Calculations on the reaction CH3* → CH2* + H* (decomposition of an adsorbed fragment; the group's H moves to a surface Ge atom that is bonded to its site, and its C atom bonds to a surface Ge atom that is bonded to its site) at neighbouring atoms of two dimers in one row (Ge-CH3 and Ge-H) on otherwise adsorbate-free Ge(001)-(2×1) (surface supercell of 2.56 nm²) with transition-state theory on RPBE//r²SCAN+rVV10 (remark: r2SCAN+rVV10 missed its lab check on barriers) yield a log10 of the rate constant of crossing the barrier in s⁻¹ (300 °C) of -3.5, a log10 of the rate constant of crossing the barrier in s⁻¹ (400 °C) of -1.1 and a log10 of the rate constant of crossing the barrier in s⁻¹ (500 °C) of 0.6. With transition-state theory on rev-vdW-DF2//r²SCAN+rVV10, we obtain for the reaction O-AlH2(NEtMe2)* + NH3 → O-AlH(NH2)(NEtMe2)* + H2 (co-reactant's ligand exchange; following O-H* + AlH3(NEtMe2) → O-AlH2(NEtMe2)* + H2; the grafted Al is bonded to one O of the surface) on α-cristobalite SiO2(101) with 4.9 single silanols per nm² (1.63 nm² cell) (remark: r2SCAN+rVV10 missed its lab check on barriers; a lower path may exist) a log10 of the rate constant of crossing the barrier in s⁻¹ (from the adsorbed state, 300 °C) of 7.2 and a log10 of the rate constant of crossing the barrier in s⁻¹ (from the adsorbed state, 400 °C) of 7.9. With transition-state theory on HSE06-D3(BJ)//r²SCAN+rVV10, we obtain for the reaction O-H* + CoCp2 → O-Co(C5H5)* + CpH (first ligand exchange) on hydroxylated monoclinic HfO2(-111) surface with terminal and bridging OH densities of 2.3 and 2.3 nm⁻², respectively (surface supercell of 1.31 nm²) (remark: r2SCAN+rVV10 missed its lab check on barriers; a higher saddle may lie on the way; a spin crossing wasn't calculated; the barrier may be largely the molecule's release from another site) a log10 of the rate constant of crossing the barrier in s⁻¹ (from the adsorbed state, 100 °C) of -1.1, a log10 of the rate constant of crossing the barrier in s⁻¹ (from the adsorbed state, 200 °C) of 2.0, a log10 of the rate constant of crossing the barrier in s⁻¹ (from the adsorbed state, 300 °C) of 4.0 and a log10 of the rate constant of crossing the barrier in s⁻¹ (from the adsorbed state, 400 °C) of 5.4. With transition-state theory on rev-vdW-DF2//r²SCAN+rVV10, we obtain for the etch step *TaF2 + *F → TaF3(g) (the Ta is an adatom, and takes F from the terrace) on Ta(110) with 0.8 F per nm² on its terrace (1.23 nm² cell) (remark: not checked against measurements; the products lie above the transition state) a log10 of the rate constant of crossing the barrier in s⁻¹ (25 °C) of -2.0, a log10 of the rate constant of crossing the barrier in s⁻¹ (250 °C) of 4.5 and a log10 of the rate constant of crossing the barrier in s⁻¹ (600 °C) of 7.9. With transition-state theory on rev-vdW-DF2//r²SCAN+rVV10, we obtain for the reaction Al-N-H* + BCl3 → Al-N-BCl2* + HCl (next cycle's ligand exchange; following N-H* + AlMe3 → N-AlMe2* + CH4 and then N-AlMe2* + NH3 → N-AlMe(NH2)* + CH4 and then N-AlMe(NH2)* + NH3 → N-Al(NH2)2* + CH4; the grafted Al is bonded to one N and two NH2 of the surface) on β-Si3N4(0001) with NH2 at 6.0 × 10¹⁴ cm⁻² and NH at 6.0 × 10¹⁴ cm⁻² (simulation cell of area 1.50 nm²) (remark: r2SCAN+rVV10 missed its lab check on barriers; the products lie above the transition state) a log10 of the rate constant of crossing the barrier in s⁻¹ (from the adsorbed state, 100 °C) of 3.2, a log10 of the rate constant of crossing the barrier in s⁻¹ (from the adsorbed state, 200 °C) of 5.3, a log10 of the rate constant of crossing the barrier in s⁻¹ (from the adsorbed state, 300 °C) of 6.6 and a log10 of the rate constant of crossing the barrier in s⁻¹ (from the adsorbed state, 400 °C) of 7.5. With transition-state theory on RPBE//r²SCAN+rVV10, we obtain for the reaction O-H* + O-TiF3* → (O)2TiF2* + HF (later ligand exchange; following O-H* + TiF4 → O-TiF3* + HF; the grafted Ti is bonded to one O and one OH of the surface) on hydroxylated anatase TiO2(001) with 4.7 terminal OH/nm² (surface supercell of 1.28 nm²) (remark: r2SCAN+rVV10 missed its lab check on barriers) a log10 of the rate constant of crossing the barrier in s⁻¹ (100 °C) of 7.1, a log10 of the rate constant of crossing the barrier in s⁻¹ (200 °C) of 8.4, a log10 of the rate constant of crossing the barrier in s⁻¹ (300 °C) of 9.2 and a log10 of the rate constant of crossing the barrier in s⁻¹ (400 °C) of 9.8. With transition-state theory on r²SCAN+rVV10, we obtain for the reaction O-SiHCl2* + H2O → O-SiHCl(OH)* + HCl (co-reactant's ligand exchange; following O-H* + SiHCl3 → O-SiHCl2* + HCl; the grafted Si is bonded to one O of the surface) on hydroxylated α-Al2O3(0001), with 15.3 bridging OH per nm² (1.37 nm² cell) (remark: this method missed its lab check on barriers) a log10 of the rate constant of crossing the barrier in s⁻¹ (from the adsorbed state, 300 °C) of 7.1 and a log10 of the rate constant of crossing the barrier in s⁻¹ (from the adsorbed state, 400 °C) of 7.8. With transition-state theory on RPBE//r²SCAN+rVV10, we obtain for the reaction SiH3* → SiH2* + H* (decomposition of an adsorbed fragment; the group's H moves to a surface C atom that is two bonds from its site) at two neighbouring top atoms (C-SiH3 and bare C) on otherwise H-covered diamond(111) (simulation cell of area 0.88 nm²) (remark: r2SCAN+rVV10 missed its lab check on barriers) a log10 of the rate constant of crossing the barrier in s⁻¹ (700 °C) of 10.6, a log10 of the rate constant of crossing the barrier in s⁻¹ (900 °C) of 11.0 and a log10 of the rate constant of crossing the barrier in s⁻¹ (1100 °C) of 11.3. With transition-state theory on rev-vdW-DF2//r²SCAN+rVV10, we obtain for the reaction GeH3SiH3(g) + H* → GeH3* + SiH4(g) (exchange with a surface group; the molecule's Ge atom gives one of its own H atoms to the leaving group, and takes the surface's) at a surface Si atom on H-terminated Si(001)-(2×1) (simulation cell of area 2.36 nm²) (remark: not checked against measurements) a log10 of the rate constant of crossing the barrier in s⁻¹ (from the adsorbed state, 800 °C) of 6.5 and a log10 of the rate constant of crossing the barrier in s⁻¹ (from the adsorbed state, 1000 °C) of 7.5. With transition-state theory on r²SCAN+rVV10, we obtain for the reaction AsH2C(CH3)3(g) → AsHC(CH3)3* + H* (dissociative adsorption; AsHC(CH3)3 goes to the In atom and H to the Sb atom) at two bonded surface atoms (bare In and bare Sb) on bare InSb(110) (surface supercell of 1.80 nm²) (remark: this method missed its lab check on barriers) a log10 of the rate constant of crossing the barrier in s⁻¹ (from the adsorbed state, 300 °C) of 1.9, a log10 of the rate constant of crossing the barrier in s⁻¹ (from the adsorbed state, 400 °C) of 3.5 and a log10 of the rate constant of crossing the barrier in s⁻¹ (from the adsorbed state, 500 °C) of 4.7. With transition-state theory on r²SCAN+rVV10, we obtain for the reaction GaCl3(g) → GaCl2* + Cl* (dissociative adsorption; GaCl2 goes to the N atom and Cl to the Al atom) at two top atoms that face each other across a trough (bare Al and bare N) on bare AlN(10-10) (surface supercell of 1.23 nm²) (remark: this method missed its lab check on barriers; other bonds change too) a log10 of the rate constant of crossing the barrier in s⁻¹ (from the adsorbed state, 1100 °C) of 11.8, a log10 of the rate constant of crossing the barrier in s⁻¹ (from the adsorbed state, 1350 °C) of 12.0 and a log10 of the rate constant of crossing the barrier in s⁻¹ (from the adsorbed state, 1600 °C) of 12.1. With transition-state theory on HSE06-D3(BJ)//r²SCAN+rVV10, we obtain for the reaction H2O(g) → OH* + H* (dissociative adsorption) at the two atoms of one dimer (bare Si and bare Si) on otherwise H-covered 3C-SiC(001)-2×1 (1.52 nm² cell) (remark: r2SCAN+rVV10 missed its lab check on barriers) a log10 of the rate constant of crossing the barrier in s⁻¹ (from the adsorbed state, 1100 °C) of 12.2, a log10 of the rate constant of crossing the barrier in s⁻¹ (from the adsorbed state, 1350 °C) of 12.3 and a log10 of the rate constant of crossing the barrier in s⁻¹ (from the adsorbed state, 1600 °C) of 12.5. With transition-state theory on rev-vdW-DF2//r²SCAN+rVV10, we obtain for the reaction O-H* + SiH2Cl2 → O-SiH2Cl* + HCl (first ligand exchange) on OH-terminated amorphous InGaZnO4 (6.9 OH nm⁻²) (simulation cell of area 1.16 nm²) (remark: r2SCAN+rVV10 missed its lab check on barriers; a higher saddle may lie on the way; one patch of a glass that a learned potential made) a log10 of the rate constant of crossing the barrier in s⁻¹ (from the adsorbed state, 300 °C) of 8.2 and a log10 of the rate constant of crossing the barrier in s⁻¹ (from the adsorbed state, 400 °C) of 9.0. Calculations on the reaction Ga(CH3)2* → GaCH3* + CH3* (decomposition of an adsorbed fragment; the group's CH3 moves to a surface Al atom that is three or more bonds from its site, and its Ga atom bonds to a surface As atom that is two bonds from its site) at two bonded surface atoms (Al-CH3 and As-Ga(CH3)2) on otherwise clean AlAs(110) (1.36 nm² cell) with transition-state theory on RPBE//r²SCAN+rVV10 (remark: r2SCAN+rVV10 missed its lab check on barriers) yield a log10 of the rate constant of crossing the barrier in s⁻¹ (400 °C) of 7.1, a log10 of the rate constant of crossing the barrier in s⁻¹ (550 °C) of 8.1 and a log10 of the rate constant of crossing the barrier in s⁻¹ (700 °C) of 8.8. With transition-state theory on ωB97M-V//r²SCAN+rVV10, we obtain for the reaction OH* + H2O2 → OOH* + H2O (surface group's replacement) on hydroxylated bixbyite In2O3(111) surface with a bridging OH density of 3.4 nm⁻² (surface supercell of 1.78 nm²) (remark: not checked against measurements; a higher saddle may lie on the way; the barrier may be largely the molecule's release from another site; the products lie above the transition state; the saddle may be that of another motion) a log10 of the rate constant of crossing the barrier in s⁻¹ (from the adsorbed state, 100 °C) of 7.9, a log10 of the rate constant of crossing the barrier in s⁻¹ (from the adsorbed state, 200 °C) of 9.1, a log10 of the rate constant of crossing the barrier in s⁻¹ (from the adsorbed state, 300 °C) of 9.8 and a log10 of the rate constant of crossing the barrier in s⁻¹ (from the adsorbed state, 400 °C) of 10.4. With transition-state theory on HSE06-D3(BJ)//r²SCAN+rVV10, we obtain for the reaction Ge2H5* + H* → GeH2* + GeH4(g) (elimination from an adsorbed fragment; the group's GeH3 leaves with the other site's H, and its Ge atom bonds to that site) at two bonded surface atoms (Ge-Ge2H5 and Ge-H) on otherwise H-passivated Si(110) surface (simulation cell of area 1.25 nm²) (remark: not checked against measurements; the saddle may be that of another motion; this method's largest rise lies between other states) a log10 of the rate constant of crossing the barrier in s⁻¹ (400 °C) of -2.1, a log10 of the rate constant of crossing the barrier in s⁻¹ (600 °C) of 1.8, a log10 of the rate constant of crossing the barrier in s⁻¹ (800 °C) of 4.2 and a log10 of the rate constant of crossing the barrier in s⁻¹ (1000 °C) of 5.8. With transition-state theory on HSE06-D3(BJ)//r²SCAN+rVV10 with a ωB97M-V cluster correction, we obtain for the reaction CH3* + H* → CH4(g) (recombinative desorption) at the two atoms of one dimer (Ge-CH3 and Sn-H) on Cl/Ge(001)-(2×1), Cl-covered everywhere but the reaction site (surface supercell of 2.56 nm²) (remark: r2SCAN+rVV10 missed its lab check on barriers; the surface rearranged as it relaxed) a log10 of the rate constant of crossing the barrier in s⁻¹ (300 °C) of -5.6, a log10 of the rate constant of crossing the barrier in s⁻¹ (400 °C) of -2.7 and a log10 of the rate constant of crossing the barrier in s⁻¹ (500 °C) of -0.7. Calculations on the reaction O-H* + La(iPrCp)3 → O-La(iPrCp)2* + iPrCpH (first ligand exchange) on hydroxylated hexagonal La2O3(0001), with 10.0 OH per nm² (1.20 nm² cell) with transition-state theory on ωB97M-V//r²SCAN+rVV10 (remark: r2SCAN+rVV10 missed its lab check on barriers; a higher saddle may lie on the way; crowded by its periodic images; the products lie above the transition state) yield a log10 of the rate constant of crossing the barrier in s⁻¹ (from the adsorbed state, 100 °C) of 0.9, a log10 of the rate constant of crossing the barrier in s⁻¹ (from the adsorbed state, 200 °C) of 3.4, a log10 of the rate constant of crossing the barrier in s⁻¹ (from the adsorbed state, 300 °C) of 5.0 and a log10 of the rate constant of crossing the barrier in s⁻¹ (from the adsorbed state, 400 °C) of 6.1. With transition-state theory on ωB97M-V//r²SCAN+rVV10, we obtain for the reaction MeOH → OMe* + H* (dissociative adsorption) on GaAs(110) clean surface (surface supercell of 1.35 nm²) (remark: r2SCAN+rVV10 missed its lab check on barriers) a log10 of the rate constant of crossing the barrier in s⁻¹ (from the adsorbed state, 400 °C) of 1.2. Calculations on the reaction SiH3* → SiH2* + H* (decomposition of an adsorbed fragment; the group's H moves to a surface Ga atom that is two bonds from its site, and its Si atom bonds to a surface Sb atom that is bonded to its site) at two bonded surface atoms (Ga-SiH3 and Sb-H) on otherwise clean GaSb(110) (1.58 nm² cell) with transition-state theory on r²SCAN+rVV10 (remark: this method missed its lab check on barriers) yield a log10 of the rate constant of crossing the barrier in s⁻¹ (400 °C) of 2.5, a log10 of the rate constant of crossing the barrier in s⁻¹ (550 °C) of 4.2 and a log10 of the rate constant of crossing the barrier in s⁻¹ (700 °C) of 5.5. With transition-state theory on HSE06-D3(BJ)//r²SCAN+rVV10, we obtain for the ligand transfer F* + TiCl4 → Cl* + TiFCl3, which hands Cl to a top La atom (originally bonded to 9 F; already with 2 Cl in place of as many F) on LaF3(0001) (1.33 nm² cell) (remark: r2SCAN+rVV10 missed its lab check on barriers; a higher saddle may lie on the way; other bonds change too; the products lie above the transition state) a log10 of the rate constant of crossing the barrier in s⁻¹ (from the adsorbed state, 150 °C) of 9.9, a log10 of the rate constant of crossing the barrier in s⁻¹ (from the adsorbed state, 250 °C) of 10.5 and a log10 of the rate constant of crossing the barrier in s⁻¹ (from the adsorbed state, 350 °C) of 10.9. With transition-state theory on ωB97M-V//r²SCAN+rVV10, we obtain for the ligand transfer F* + AlCl(CH3)2 → Cl* + AlF(CH3)2, which hands Cl to a top Y atom (originally bonded to 8 F) on YF3 (010) (cell area 1.66 nm²) (remark: r2SCAN+rVV10 missed its lab check on barriers; a higher saddle may lie on the way; a lower path may exist; the products lie above the transition state) a log10 of the rate constant of crossing the barrier in s⁻¹ (from the adsorbed state, 150 °C) of 9.2, a log10 of the rate constant of crossing the barrier in s⁻¹ (from the adsorbed state, 250 °C) of 9.8 and a log10 of the rate constant of crossing the barrier in s⁻¹ (from the adsorbed state, 350 °C) of 10.3. With transition-state theory on HSE06-D3(BJ)//r²SCAN+rVV10, we obtain for the ligand transfer Cl* + Hhfac → hfac* + HCl, which hands hfac to a top Ga atom (originally bonded to 3 N and 2 Cl) on GaN(0001) with three Cl for every four top Ga atoms (cell area 1.05 nm²) (remark: r2SCAN+rVV10 missed its lab check on barriers; a higher saddle may lie on the way; a lower path may exist; the polar slab has an unscreened field) a log10 of the rate constant of crossing the barrier in s⁻¹ (from the adsorbed state, 150 °C) of -3.7, a log10 of the rate constant of crossing the barrier in s⁻¹ (from the adsorbed state, 250 °C) of -0.7 and a log10 of the rate constant of crossing the barrier in s⁻¹ (from the adsorbed state, 350 °C) of 1.3. With transition-state theory on rev-vdW-DF2//r²SCAN+rVV10, we obtain for the reaction WCl5 → WCl4* + Cl* (dissociative adsorption) on bare W(110) (1.13 nm² cell) (remark: r2SCAN+rVV10 missed its lab check on barriers; a barrierless path may exist; a lower path may exist) a log10 of the rate constant of crossing the barrier in s⁻¹ (from the adsorbed state, 100 °C) of 7.6, a log10 of the rate constant of crossing the barrier in s⁻¹ (from the adsorbed state, 200 °C) of 8.6, a log10 of the rate constant of crossing the barrier in s⁻¹ (from the adsorbed state, 300 °C) of 9.3 and a log10 of the rate constant of crossing the barrier in s⁻¹ (from the adsorbed state, 400 °C) of 9.8. With transition-state theory on r²SCAN+rVV10, we obtain for the ligand transfer F* + Hacac → acac* + HF, which hands acac to a top Hf atom (originally bonded to 6 F) on HfF4 (-111) (cell area 1.78 nm²) (remark: this method missed its lab check on barriers) a log10 of the rate constant of crossing the barrier in s⁻¹ (from the adsorbed state, 150 °C) of 2.8, a log10 of the rate constant of crossing the barrier in s⁻¹ (from the adsorbed state, 250 °C) of 4.6 and a log10 of the rate constant of crossing the barrier in s⁻¹ (from the adsorbed state, 350 °C) of 5.8. Calculations on the reaction CH3* + H* → CH4(g) (recombinative desorption) at two bonded surface atoms (Ga-CH3 and N-H) on otherwise bare GaN(10-10) surface with one Si in the nearest same-type top site not bonded to the site (surface supercell of 1.32 nm²) with transition-state theory on ωB97M-V//r²SCAN+rVV10 (remark: r2SCAN+rVV10 missed its lab check on barriers) yield a log10 of the rate constant of crossing the barrier in s⁻¹ (700 °C) of 0.4, a log10 of the rate constant of crossing the barrier in s⁻¹ (900 °C) of 2.6 and a log10 of the rate constant of crossing the barrier in s⁻¹ (1100 °C) of 4.1. With transition-state theory on RPBE//r²SCAN+rVV10, we obtain for the reaction H* + H* → H2(g) (recombinative desorption) at two bonded surface atoms (Ga-H and Bi-H) on otherwise clean GaAs(110) (1.35 nm² cell) (remark: r2SCAN+rVV10 missed its lab check on barriers) a log10 of the rate constant of crossing the barrier in s⁻¹ (400 °C) of 8.6, a log10 of the rate constant of crossing the barrier in s⁻¹ (550 °C) of 9.4 and a log10 of the rate constant of crossing the barrier in s⁻¹ (700 °C) of 9.9.